Simulation summary

the reaction CH3CH(CH3)OH* → CH3CH(CH2)OH* + H* on Rh(111) precovered with 1.9 acac per nm², 1.57 nm² cell, acac: acetylacetonate by harmonic transition-state theory on rev-vdW-DF2 (remark: this method missed its lab check on clean surfaces' barriers; any barrier to entering the layer is left out; may be too fast, as any rise to the separated fragments isn't counted) => log10(s$_{r}$) at 300 °C, with s$_{r}$ the reactive sticking coefficient without blocking by the layer -1.4